2D heterostructure In2Se3-tet/TeO2 by r2SCAN+rVV10 with HSE06 band edges -> conduction band step from TeO2 to In2Se3-tet -1.04 eV
PtS2 on SnS by r2SCAN+rVV10 with HSE06 band edges -> conduction band step from SnS to PtS2 -0.928 eV
2D heterostructure PdSe2/MoS2 by r2SCAN+rVV10 with HSE06 band edges -> conduction band step from MoS2 to PdSe2 0.409 eV
2D heterostructure MgAl2S4/ZrS2 by r2SCAN+rVV10 with HSE06 band edges -> conduction band step from ZrS2 to MgAl2S4 2.08 eV
2D heterostructure HfSSe/MoTe2 by r2SCAN+rVV10 with HSE06 band edges -> conduction band step from MoTe2 to HfSSe -0.985 eV
PdS2 on MoTeS by r2SCAN+rVV10 with HSE06 band edges -> conduction band step from MoTeS to PdS2 0.700 eV
2D heterostructure PtSeS/ZrS2 by r2SCAN+rVV10 with HSE06 band edges -> conduction band step from ZrS2 to PtSeS 0.378 eV
2D heterostructure PtTeS/PdS2 by r2SCAN+rVV10 with HSE06 band edges -> conduction band step from PdS2 to PtTeS -1.06 eV